Simulation summary

## Zr2TiVSi4 (space group Pmm2)
AM05 results
density of states within about 0.2 eV of the Fermi level: 0.516 states/eV per atom

## ordered Hf0.5Ti0.5N (space group P4/mmm), at 7.5 GPa
r²SCAN+rVV10 results
density of states within about 0.2 eV of the Fermi level: 0.371 states/eV per atom
mean Fermi velocity: 8.014 10⁵ m/s

## HfGeO4 (hafnium germanate) (space group Pmmn)
PBEsol results
hole mass (harmonic mean over directions): 1.556 m_e

## TaNbN (space group P3m1)
r2SCAN results
density of states within about 0.2 eV of the Fermi level: 0.395 states/eV per atom
mean Fermi velocity: 6.397 10⁵ m/s

## ordered Zr0.5Ti0.5C (space group P4/mmm)
r²SCAN+rVV10 results
volume: 11.7 Å³ per atom

## TiSiC2 (space group P63mc)
r2SCAN results
calculated smallest direct gap: 1.487 eV

## CdV2GeO6 (space group R3)
PBE results
magnetic moment: 0.20 μB per atom

## HfZrCl8 (space group P2)
LDA results
calculated band gap: 3.38 eV